DFT results

According to DD-r²SCAN, a substitutional Cr impurity at the La site (CrLa) in hexagonal La2O3 (P-3m1, no. 164) (M_tot = 0 μ_B at q = +3, M_tot = 1 μ_B at q = +2) has a (+3/+2) defect level above the top of the valence band of 1.14 eV and a (+3/+2) defect level below the bottom of the conduction band of 4.89 eV.
According to B3LYP-D4/C-PCM, IM3 in the aqueous-phase attack of H3PO4 on the Si-O bond of SiF3-OSiH3 (SiO2 cluster model) (2 further explicit waters, etchant at 1 mol/L, associative path; at this point: adduct) has a silicon–oxygen separation along the bond to the leaving group of 1.877 angstrom.
According to r²SCAN+rVV10, wurtzite AlN with C on 4.17% of the anion sites and O on 4.17% of the anion sites (stress-free, Al48C2N44O2 cell, lowest unconstrained path found for polarization reversal in 48 formula units) (remark: not checked against measurements) has a barrier height for polarization switching of 85.0 meV per formula unit.
At the rev-vdW-DF2 on r²SCAN+rVV10 geometries level, one NH3 molecule in glassy SiO_x at x = 1.75 (Si40O70 structural model) (min.-energy site, 1 cell, d(center–nearest atom) = 2.49 Å in pristine glass, min. contact d(H···O) = 2.21 Å) (remark: not checked against measurements; the glass is a bond-switching model) shows a gas insertion energy E_ins (w.r.t. the free gas, negative for binding) of -0.61 eV.
At the PBE0-D3(BJ)/SMD//B3LYP-D4 level, Si–O bond cleavage in Si(OSiH3)F2-OSiH3 (a cluster model of SiO2) by F⁻ in aqueous solution (+1 explicit H2O, [etchant] = 1 M, associative route) (remark: this method missed its lab check; with so few waters the barrier may be far off) shows a largest free energy barrier at 25 °C measured from the reactants or any preceding minimum of 84.3 kJ mol⁻¹ and a decadic logarithm of the Eyring–Polanyi rate per bond in s⁻¹ at 25 °C with etchant at 1 mol dm⁻³ of -2.0.
At the ωB97M-V//ωB97X-D3(BJ) level, gaseous VHEt2 (name: diethylhydridovanadium) (remark: not checked against measurements) shows an adiabatic electron affinity EA_ad (anion undergoes rearrangement) of 0.95 eV.
According to HSE06, O on C's site near the interface of SiO2 on the polar faces of 4H-SiC (0.1 Å into the amorphous SiO2 from interface 2, the C face, (000-1), of 4H-SiC against SiO2, at a site bonded to 4 Si) (remark: one site in one model; this method missed its lab check) has a thermodynamic charge-state transition energy (+1/0) measured from the valence band top of amorphous SiO2 of 4.17 eV and an E_c − E(+1/0), amorphous SiO2 of 3.30 eV.
At the r²SCAN with semicore states level, an O atom (bonded to 1 In, 1 Ga and 1 Zn at 1.82 to 2.12 Å) in amorphous 1:4:1 indium-gallium-zinc oxide (defect-free, melt-quenched sample 8) (remark: such values missed their lab check; a learned potential made the glass) shows a nuclear quadrupole coupling constant C_Q of ¹⁷O of 5.23 MHz.
At the r2SCAN level, Mn_Al substitutional defect at the coincidence-site interface of RuAl(110) and TiN(111) with N termination of TiN (1 solute per 1.64 nm², 13:21 surface unit cell match, twist angle 11.3°, TiN strain 1.7% and -1.2%) (remark: this method missed its lab check; an idealized interface, with no sites tried inside the TiN; the host has moments that may be an artifact) shows an effect of solute on work of separation, per solute atom, Rice-Wang (positive = cohesion-enhancing, negative = embrittling), RuAl-side fracture surface carrying the solute of 0.09 eV and a change in work of separation per unit area, solute on the RuAl fracture surface of 0.01 J/m^2.
According to r²SCAN+rVV10, wz-AlN:Ga,Gd with 16.7% Ga and 16.7% Gd as percentages of all cation sites (cell relaxed to zero stress, single Al32Ga8Gd8N48 SQS, all units switched together via the layered hexagonal phase) (remark: 4f levels left out) has a transition-state volume per cation of 22.55 Å³, a c/a ratio at the saddle point of 1.296 and a calculated band gap (at the transition state) of 2.2 eV.
At the harmonic transition-state theory on optB88-vdW//rev-vdW-DF2 level, the reaction Zr(C2H5)Cp2Cl* + H* → ZrCp2Cl* + C2H6* on Al-terminated D023-ZrAl3(110) (remark: the same calculation in rev-vdW-DF2 missed its lab check on barriers; a lower minimum lies just before the saddle) shows a log10(k_f/s⁻¹) at 200 °C, per site at unit coverages of 4.7, a log10(k_f/s⁻¹) at 300 °C, per site at unit coverages of 6.0 and a log10(k_f/s⁻¹) at 400 °C, per site at unit coverages of 6.9.
At the LAK on r²SCAN geometries level, an O atom (bonded to 1 In and 2 Ga; 3.23 Å from the defect) at an O vacancy holding two H (charge 0; as two H on metals; the missing O was bonded to 3 Ga; nearest metals Ga at 1.9 Å, Ga at 1.9 Å, Ga at 2.1 Å, Ga at 3.1 Å and Ga at 3.6 Å) in amorphous In-Ga mixed oxide with a molar In-to-Ga ratio of 1:5 (remark: such values missed their lab check; a learned potential made the glass) shows a nuclear quadrupole coupling constant C_Q of ¹⁷O of 4.65 MHz.
At the PBEsol level, the band of the symmetric N-C stretch of CH3 bonded to N (one mode per cell) at the reacting site after the step O-Hf(C5H5)(NMe2)2* → O-HfH(C5H5)(NMe2)* + MeN=CH2 (earlier: HfCp(NMe2)3 binds at O-H and loses NMe2 as HNMe2) on α-cristobalite SiO2(101) with a single-silanol density of 4.9 nm⁻² (cell area 1.6 nm²) (remark: the product may have lower forms) shows a mean bond length ⟨r⟩ of the stretching bonds of 1.451 angstrom.
According to r²SCAN+rVV10, the reaction Sr-O + H2 → Sr-H + H-O of one molecule with one Sr-O bond in amorphous-phase SrTiO3 (one Sr–O bond (2.54 Å, chosen for a low saddle-point energy), Sr under attack 7-fold coordinated by O, leaving O shared by 1 Ti and 3 Sr at 100°, 104° and 146° to the bond) (remark: a learned potential made the glass; other bonds change too; reducing the cations instead may be far more favourable; the attacked bond doesn't fully break) has a transition-state ΔZPE with respect to the free molecule and the bare glass of 0.08 eV and a ZPE correction to ΔE_rxn (relative to the separated gas molecule and glass) of 0.16 eV.
At the r²SCAN on HSE06 geometries level, the C-Si pair (CO–SiAl) in alpha-Al2O3 (R-3c, no. 167) (charge +2, spin 1/2, about C1 symmetry, nucleus: C with 1 O at 1.53 Å, 1 Si at 1.87 Å and 2 Al at 2.07 to 2.09 Å, part of the defect and with the most spin) (remark: in a test radical the isotropic part was over 25% off the all-electron value) shows an A_iso(¹³C) of 134 MHz and a dipolar part of the ¹³C hyperfine interaction, (A∥ − A_iso)/2 of 73.5 MHz.
According to r²SCAN with semicore states, an O atom (bonded to 1 Ga and 3 Zn at 1.81 to 2.28 Å) in amorphous Ga-Zn oxide (Ga:Zn = 1:1) (defect-free, quenched sample 6) (remark: such values missed their lab check; a learned potential made the glass; the sign means little, as η is near 1) has a nuclear quadrupole coupling constant C_Q of ¹⁷O of -4.26 MHz.
According to r2SCAN, an O atom (bonded to 4 In; 3.66 Å from the defect) at interstitial H (charge -1; as a hydroxyl; nearest metals In at 2.3 Å, In at 2.7 Å, In at 2.7 Å, In at 2.8 Å and In at 3.1 Å) in In2O3 with an amorphous structure (remark: such values missed their lab check; a learned potential made the glass; it may ionize in a larger cell; metals trap two of the electrons, and in HSE06 such forms are almost never as stable as charge +1; includes a lasting rearrangement of the glass) has a nuclear quadrupole coupling constant C_Q of ¹⁷O of -3.05 MHz and an electric field gradient asymmetry parameter of 0.44.
According to r²SCAN-D4/SMD//B3LYP-D4, the hydrolysis of the Si-Si bond in SiH2(SiH3)-SiH3 (a cluster model of silicon) in aqueous solution (without additional explicit water molecules, etchant 1 mol L⁻¹, direct path (no adduct)) (remark: this method missed its lab check) has a largest free energy barrier at 25 °C measured from the reactants or any preceding minimum of 175.7 kJ mol⁻¹ and a log10 of the reaction rate per bond in 1/s from the Eyring equation for pure water at 25 °C of -18.0.
According to HSE06 ΔSCF on r²SCAN geometries, a Zn atom (neighbours O at 1.90, 1.92 and 1.94 Å; nearest metal Zn at 2.77 Å; 2.52 Å from the defect) at an O vacancy (charge +2; the missing O was bonded to 2 In and 1 Zn; nearest metals In at 2.2 Å, In at 2.3 Å, Zn at 2.5 Å, Zn at 2.9 Å and Ga at 3.5 Å) in amorphous In-Ga-Zn oxide (In:Ga:Zn = 2:1:2) (remark: not checked against measurements; a learned potential made the glass; without the cell's charged background, about 0.2 eV higher per unit of positive charge) has a Zn 2p core-level shift (CLS) from the mean Zn binding energy in the pristine film of 1.25 eV.
At the r2SCAN level, an In atom (bonded to 6 O; 3.60 Å from the defect) at interstitial H (charge -1; as H on metal; nearest metals In at 1.9 Å, In at 1.9 Å, In at 2.5 Å, In at 3.1 Å and In at 3.4 Å) in amorphous In-Zn mixed oxide with a molar In-to-Zn ratio of 2:1 (remark: such values missed their lab check, which had only other elements; a learned potential made the glass; the structure isn't a minimum in HSE06; usually not the lowest form at this charge; includes a lasting rearrangement of the glass; the sign means little, as η is near 1) shows a nuclear quadrupole interaction constant C_Q(¹¹⁵In) of 157 MHz and an electric field gradient asymmetry parameter of 1.
According to r²SCAN ΔSCF on HSE06 geometries, an O atom (bonded to 3 Al at 1.77 to 1.84 Å; 2.6 Å from the defect's centre; 3.8 Å into the amorphous Al2O3 from the other interface) at an O vacancy (charge +2; 5.2 Å into the amorphous Al2O3 from the interface) in a stack of amorphous ZrO2 film on amorphous Al2O3 (remark: atoms' shifts narrowly missed their lab check; one small model of the interface; includes a wider rearrangement of the stack; includes this model's interface dipole) has a ΔE_B(O 1s) referenced to the average line position inside the a-ZrO2 layer without the defect of 1.35 eV.
According to r²SCAN molecular dynamics, the recoil ejection of SiCl from the surface of HCl-modified H-Si(110) (originally one H on each top Si, 0.8 HCl/nm² added) (T = 0 K, supercell area 1.25 nm², one trajectory following a 10.49 eV outward normal recoil of the whole SiCl species, with its Si atom 2.59 Å deeper than the topmost atom and 3 Si–Si bonds to the surface) has an atomic-sphere magnetic moment of the SiCl group at t = 120.4 fs of 0.22 μB and an atomic-sphere magnetic moment of the SiCl group at t = 182 fs of 0.32 μB.
At the r²SCAN+rVV10 level, O vacancy near the amorphous La2O3/amorphous SiO2 interface (1.2 Å into the amorphous SiO2 from interface 1, total charge 0, reaction: Si-Si + HF → Si-F + H-Si) (remark: one path at one site in one model; may include a change elsewhere in the stack; not checked against measurements) shows a forward barrier height of 1.53 eV.
At the LAK ΔSCF on r²SCAN geometries level, an O atom (of a hydroxyl; neighbours Ga at 2.09 Å (which has 5 O), In at 2.23 Å (5 O), In at 2.35 Å (6 O); H at 1.007 Å; 1.01 Å from the defect) at interstitial H (charge +1; as a hydroxyl; nearest metals Ga at 2.3 Å, In at 2.4 Å, In at 2.6 Å, Ga at 2.7 Å and In at 2.9 Å) in amorphous In-Ga mixed oxide with a molar In-to-Ga ratio of 1:2 (remark: a learned potential made the glass; without the cell's charged background, about 0.2 eV higher per unit of positive charge) shows an O 1s core-level shift (CLS) from the mean O binding energy in the pristine film of 0.72 eV.
At the RPBE on rescaled rev-vdW-DF2 geometries level, one Pd atom replacing one Al atom 4.7 Å under the Al-terminated (001) face of theta-phase CuAl2 (remark: the same calculation in rev-vdW-DF2 missed its lab check on pure metals) shows a reaction energy ΔE for host + Pd(s) → Pd-substituted host + Al(s) of -0.82 eV.
According to r2SCAN, the As-Cl pair (AsSi–ClC) in 4H-CSi (P63mc, no. 186) (hk configuration, Si(h) and C(k) sites, total magnetic moment 1 μ_B for q = +3 and 0 μ_B for q = +2) (remark: the pair isn't bound at some charges; other motions may carry the capture; such barriers missed their lab check, and real ones can be far lower) has a Marcus barrier for electron capture in charge state +3 of 1.26 eV.
According to harmonic transition-state theory on r²SCAN+rVV10//rev-vdW-DF2, CH3CHOH* dissociation to CH3COH* + H* at the (111) surface of platinum (remark: the same calculation in rev-vdW-DF2 missed its lab check on barriers) has a 200 °C forward rate constant, log10(k/s⁻¹) of 9.7, a 300 °C forward rate constant, log10(k/s⁻¹) of 10.2, a 400 °C forward rate constant, log10(k/s⁻¹) of 10.6 and a common logarithm of the rate constant of the back reaction in s⁻¹ per site, at 300 °C and unit coverages of 3.8.
At the LC-ωPBE-D3(BJ)/SMD//B3LYP-D4 level, Si–N bond cleavage by F⁻ in the silicon nitride cluster model SiF3-N(SiH3)2 in aqueous solution (1 M etchant, 4 more waters treated explicitly, associative channel, distinct from the lowest-lying path found) (remark: this method missed its lab check; rough, as a constrained structure stands in for a saddle; ωB97M-V's Si-N barriers are far below those from measured etch rates) shows a largest free energy barrier at 25 °C measured from the reactants or any preceding minimum of 49.2 kJ mol⁻¹.
According to r²SCAN ΔSCF, a Zn atom (neighbours O at 1.87, 1.96, 2.04, 2.07 and 2.45 Å; nearest metal Zn at 2.74 Å; 3.59 Å from the defect) at interstitial H (charge +1; as a hydroxyl; nearest metals Zn at 2.2 Å, Zn at 2.3 Å, Zn at 2.4 Å, Zn at 2.5 Å and Zn at 2.6 Å) in amorphous In-Zn mixed oxide with a molar In-to-Zn ratio of 1:5 (remark: not checked against measurements; a learned potential made the glass; without the cell's charged background, about 0.2 eV higher per unit of positive charge) has a Zn 2p core-level shift (CLS) from the mean Zn binding energy in the pristine film of 0.04 eV.
According to PBEsol on rescaled r²SCAN geometries, the complex formed by two interstitial hydrogen atoms in Mo (Im-3m, no. 229) (108-site cell, pair separation 1.62 Å, 3 common host neighbours, 4 Mo neighbours for each H) (remark: not checked against measurements) has a binding energy (positive for attraction) of -0.374 eV.
According to HSE06 on r²SCAN geometries, an O atom (bonded to 3 In and 1 Zn; 3.81 Å from the defect) at interstitial H (charge -1; as H on metal; nearest metals In at 1.9 Å, In at 2.0 Å, In at 2.6 Å, In at 3.2 Å and In at 3.5 Å) in amorphous In-Zn mixed oxide with a molar In-to-Zn ratio of 1:1 (remark: such values missed their lab check; a learned potential made the glass; usually not the lowest form at this charge) has a nuclear quadrupole coupling constant C_Q of ¹⁷O of 3.25 MHz.
According to r²SCAN+rVV10, an anatase TiO2 supercell of 16 formula units with 1 Zn substituting for Ti and 2 F for O (most stable configuration found, cell and ions fully relaxed, P-4m2 symmetry) (remark: not checked against measurements) has an average Ti bond length of 1.941 angstrom, a smallest nearest-neighbor distance around Ti of 1.826 angstrom, an effective co-ordination number of titanium of 5.9, a maximum Ti displacement from the ideal position of 0.09 angstrom, an average Zn bond length of 2.039 angstrom and a smallest nearest-neighbor distance around Zn of 1.997 angstrom.